{"formula": "gaseous Zn(iPrCp)2", "xc": "PBE0-D3(BJ)", "shortest Zn-C bond length (center to ligand) [Å]": 1.980, "d_max(Zn-C), center to ligand [Å]": 3.354, "IAO atomic charge at the Zn centre [e]": 1.46, "Bader charge of the central Zn atom [e]": 0.96}
{"formula": "amorphous 4:2:3 indium-gallium-zinc oxide", "case": "In atom (bonded to 5 O; 3.51 Å from the defect) at an O vacancy (charge +2; the missing O was bonded to 1 Ga and 2 Zn; nearest metals Zn at 2.0 Å, Ga at 2.1 Å, Zn at 2.3 Å, In at 3.5 Å and Ga at 3.6 Å)", "xc": "r2SCAN", "remark": "such values missed their lab check, which had only other elements; a learned potential made the glass", "C_Q(¹¹⁵In) [MHz]": 153, "η (EFG)": 0.44}
{"formula": "decomposition of adsorbed SiHN(C(CH3)(NCH3))(CH3) to adsorbed N,N'-dimethylacetamidinate and adsorbed SiH over Si-terminated CoSi2(111)", "case": "Me-amd: N,N'-dimethylacetamidinate", "xc": "RPBE//rev-vdW-DF2", "remark": "not checked against measurements", "ΔE_rxn (species adsorbed separately) [eV]": -0.13}
{"formula": "amorphous HfO2 surface at a coverage of 6.7 OH per nm²", "case": "S atom (bonded to H and C, and to Hf of the surface) of intact adsorbed EtSH, surface coverage 0.84 nm⁻²", "xc": "r2SCAN ΔSCF on r2SCAN+rVV10 geometries", "remark": "its lab check passed, but had no case like this; one small patch, and a learned potential made the glass", "sulfur 2p3/2 ionisation energy referred to the adsorbate-free surface's vacuum level after calibration against a single measured line [eV]": 168.31}
{"formula": "bond scission of adsorbed Si2H6 that gives SiH3SiH2* and H* on molybdenum (111)", "xc": "RPBE//rev-vdW-DF2", "remark": "it probably has a faster way to split", "forward barrier Ea,fwd, referenced to the adsorbed reactant [eV]": 0.06, "ETS − E(gas-phase reactant) [eV]": -0.99}
{"formula": "Hg2Na3", "sg": "P4_2/mnm", "case": "relaxed using the r2SCAN functional", "xc": "HSE06 + Boltzmann transport with a constant mean free path", "remark": "not checked against measurements", "transverse orbital magnetoresistance Δρ/ρ at Bλ = 100 T nm (averaged over three axes) [%]": 5.8, "transverse orbital magnetoresistance Δρ/ρ at Bλ = 1000 T nm (averaged over three axes) [%]": 96, "longitudinal orbital magnetoresistance Δρ/ρ at Bℓ = 100 T nm, averaged over three axes [%]": 3.3, "longitudinal orbital magnetoresistance Δρ/ρ at Bℓ = 1000 T nm, averaged over three axes [%]": 34}
{"formula": "third transition state in the aqueous cleavage of the Ge-O bond of Ge(OH)2F-OGe(OH)3 (a cluster model of GeO2) by H2O2 (keeping its O-O bond)", "case": "3 further explicit waters, etchant at 1 mol/L, associative path; at this point: Ge-O breaks", "xc": "B3LYP-D4/C-PCM", "Ge–O(leaving group) distance [Å]": 2.411, "magnitude of the unstable-mode frequency [cm⁻¹]": 72}
{"formula": "zincblende CSi", "case": "Cr substituting for Si (CrSi), defect charge +2, concentration 1e20 cm⁻³, carrier-phonon scattering not included", "xc": "PBEsol (partly with r2SCAN force constants) + T-matrix and Boltzmann transport", "remark": "the same calculation in r2SCAN missed its lab check on dopants that give free carriers; the defect's scattering is probably a little low; may not be converged in the phonon mesh; from a small supercell, whose images affect the defect strongly", "phonon thermal conductivity at 200 K [W m⁻¹ K⁻¹]": 398, "phonon thermal conductivity at 400 K [W m⁻¹ K⁻¹]": 193, "phonon thermal conductivity at 600 K [W m⁻¹ K⁻¹]": 133}
{"formula": "reduced-density amorphous InGaZnO4 (ρ = 5.24 g cm⁻³)", "case": "O atom (bonded to 2 In and 2 Zn; 3.74 Å from the defect) at an O vacancy holding two H (charge 0; as two H on metals; the missing O was bonded to 2 In and 2 Zn; nearest metals In at 1.9 Å, In at 2.2 Å, Zn at 2.3 Å, Zn at 2.3 Å and Ga at 3.4 Å)", "xc": "HSE06 on r2SCAN geometries", "remark": "such values missed their lab check; a learned potential made the glass", "¹⁷O quadrupolar coupling constant C_Q [MHz]": 2.09}
{"formula": "the aqueous equilibrium [In(H2O)6]³⁺ + C4H4O5²⁻ ⇌ [In(C4H4O5)(H2O)3]⁺ + 3 H2O", "case": "ligand, in any protonation state: L-malate", "xc": "PBE0-D3(BJ)/SMD//B3LYP-D4 with no outer waters", "remark": "the same calculation in ωB97M-V/SMD missed its lab check; the method's mean absolute error on like measurements is 8.8 log units", "lg K for complex formation at 25 °C": 19.6}
{"formula": "Si2Ta", "sg": "P6_222", "case": "random distribution of silicon vacancies, 9% of Si sites, equivalent to 5.8 per 100 total lattice sites", "xc": "PBEsol", "shortest Ta–Ta distance [Å]": 3.10, "shortest Ta–Si distance [Å]": 2.54, "shortest Si–Si distance [Å]": 2.45}
{"formula": "ThCr2Si2-type Pd2Sb2Sr", "case": "relaxed using the r2SCAN functional", "xc": "PBEsol", "product of bulk resistivity and electron mean free path for current along a, with constant mean free path [×10⁻¹⁶ Ω m²]": 18.7, "ρλ along the c axis at constant λ [×10⁻¹⁶ Ω m²]": 11.5, "ρ×λ figure of merit (constant mean free path, from the isotropic average of the conductivity tensor) [×10⁻¹⁶ Ω m²]": 15.5}
{"formula": "gas-phase reaction Cr(CO)5(PH3) → Cr(CO)4(PH3) + CO", "xc": "a collision-limit estimate on PBE0-D3(BJ)", "remark": "not checked against measurements", "log10 of an upper bound on the high-pressure rate constant in s⁻¹ at 200 °C": -1.7, "log10 of an upper bound on the high-pressure rate constant in s⁻¹ at 300 °C": 1.9, "log10 of an upper bound on the high-pressure rate constant in s⁻¹ at 400 °C": 4.5}
{"formula": "D022-Ga3Ti", "xc": "TASK", "remark": "not checked against measurements", "Fermi surface area (both spin channels included) [Å⁻²]": 21.4, "average Fermi velocity [×10⁵ m/s]": 7.31, "density of states at the Fermi level [states/(eV atom)]": 0.303}
{"formula": "Bi single atom on defective free-standing 1H-MoSe2 monolayer with one missing Mo atom", "xc": "rev-vdW-DF2 on r2SCAN+rVV10 geometries", "remark": "the same calculation in r2SCAN+rVV10 missed its lab check", "E_ads at the most favorable site, referenced to the isolated atom, positive for binding [eV]": 3.62, "transition-state energy for penetration relative to the free atom [eV]": -1.36, "energy at the global minimum site vs. adatom on the pristine sheet [eV]": -3.23, "energy relative to an adatom on the pristine sheet at the transition state for passing through [eV]": -0.96}
{"formula": "SiO2 on the polar faces of Al0.25Ga0.75N", "case": "model's 18 N atoms bonded to four Ga in the Al0.25Ga0.75N in a stack", "xc": "PBEsol on HSE06 geometries", "remark": "atoms' shifts narrowly missed their lab check; one small model of the interface", "average initial-state N 1s core-level shift relative to the mean binding energy inside the Al0.25Ga0.75N [eV]": 0.17, "initial-state N 1s XPS shift (minimum, referenced to the average peak position inside the Al0.25Ga0.75N) [eV]": -0.13, "max ΔBE(N 1s), initial state only, vs. the mean line inside the Al0.25Ga0.75N [eV]": 0.42}
{"formula": "gas-phase reaction TaO(OMe)3 → TaO(OMe)2 + OMe", "xc": "ωB97M-V//PBE0-D3(BJ)", "remark": "not checked against measurements", "reaction enthalpy for bond cleavage at 298 K [kJ mol⁻¹]": 471.0, "reaction free energy at 298 K and 1 bar [kJ mol⁻¹]": 416, "reaction free energy at 500 K and 1 bar [kJ mol⁻¹]": 377, "reaction free energy at 700 K and 1 bar [kJ mol⁻¹]": 338}
{"formula": "As-doped Si (Fd-3m, 9.2×10²⁰ cm⁻³, 1.85 at.% substitutional As)", "case": "periodic neutral impurities, r2SCAN lattice of the undoped host, spin-orbit coupling neglected", "xc": "HSE06 on r2SCAN geometries", "remark": "not checked against measurements; the Fermi level is uncertain", "Fermi level position above the CBM [eV]": 0.269}
{"formula": "amorphous In-Zn mixed oxide with a molar In-to-Zn ratio of 1:3", "case": "O atom (bonded to 2 In and 2 Zn; 3.36 Å from the defect) at an O vacancy (charge +2; the missing O was bonded to 2 In and 2 Zn; nearest metals In at 1.6 Å, Zn at 2.8 Å, In at 2.8 Å, Zn at 3.2 Å and Zn at 3.2 Å)", "xc": "HSE06 on r2SCAN geometries", "remark": "such values missed their lab check; a learned potential made the glass; includes a lasting rearrangement of the glass", "¹⁷O quadrupolar coupling constant C_Q [MHz]": -2.52}
{"formula": "borosilicate glass with four B to 15 Si (modelled as Si30B8O72)", "case": "reaction B-O + HF → B-F + H-O of one molecule with one B-O bond, at one 1.36 Å bond picked as typical, with the attacked B bonded to 3 O, and the leaving O to 1 B and 1 Si at an angle of 143° to the bond, before the molecule comes", "xc": "r2SCAN+rVV10", "remark": "the glass is a bond-switching model", "net Bader charge of the boron atom under attack [e]": 2.43, "AIM charge on the departing oxygen atom [e]": -1.63}
{"formula": "Ta-terminated rock-salt TaN(111) / Al-terminated θ-CuAl2(110) junction", "case": "layers listed bottom to top, 7:3 commensurate supercell, up to 1.6% strain, close-packed directions misaligned by 17° between successive crystals", "xc": "RPBE", "remark": "the same calculation in r2SCAN missed its lab check; an idealized interface; a lower structure may exist", "adhesion energy of CuAl2 on TaN [J m-2]": 3.02}
{"formula": "methyl-terminated amorphous SiO2 with residual OH (2.8 Si-CH3 and 1.4 OH per nm²), a model of SiOCH", "case": "MoF6 adsorbed, 1.45 nm² supercell", "xc": "r2SCAN+rVV10", "remark": "not checked against measurements; one patch of a glass that a learned potential made; the slab may have a lower form", "molecular adsorption energy (negative if bound) [eV]": -0.53}
{"formula": "bond scission of adsorbed CH3CH(CH3)CH2CH(CH3)CH3 that gives CH3CH(CH3)CH2C(CH3)CH3* and H* on ruthenium (10-11)", "xc": "harmonic transition-state theory on optB88-vdW//rev-vdW-DF2", "remark": "the same calculation in rev-vdW-DF2 missed its lab check on barriers", "log10(kf/s⁻¹) at 200 °C": 6.3, "log10(kf/s⁻¹) at 300 °C": 7.5, "log10(kf/s⁻¹) at 400 °C": 8.3, "log10 of the reverse reaction rate per site in s⁻¹ at unit coverages and 300 °C": 6.9, "log10 of the reaction probability per incident gas molecule at 300 °C": -1.5}
{"formula": "fcc Cu(100) with a F coverage of 7.8 atoms/nm², randomly deposited and annealed", "case": "configurational average (2 samples), supercell area A = 102 Å²", "xc": "r2SCAN", "remark": "not checked against measurements", "k∥-conserving fraction of electron reflection": 0.54, "electron band-switching probability on reflection": 0.00}